Calculated properties

Calculations on trigonal potassium plutonium vanadium bromide (KPuVBr6) (P-31c) with r2SCAN+U+rVV10 yield a volume of 33.8 Å³/atom.

Calculations on MgNiNpO6 (C2/c) with r2SCAN+U yield a volume of 11.4 Å³/atom.

With DFT-r2SCAN, we obtain for monoclinic sodium silver beryllium fluoride (NaAgBe2F6) (C2/c) a volume of 11.6 Å³/atom.

Calculations on orthorhombic molybdenum iron silicide (Mo4Fe2Si5) (Ibam) with DFT-r2SCAN yield a volume of 13.2 Å³/atom.

Calculations on orthorhombic intermetallic In3Sn (Immm) with DFT-r2SCAN yield a volume of 26.8 Å³/atom.

Calculations on B8O (Pm) with DFT-r2SCAN yield a volume of 7.4 Å³/atom.

Calculations on C30H30N2O16Y2 (P-1) with r2SCAN+rVV10 yield a volume of 9.7 Å³/atom.

With DFT-r2SCAN, we obtain for orthorhombic strontium tin silicide (Sr2SnSi2) (Cmmm) a volume of 27.1 Å³/atom.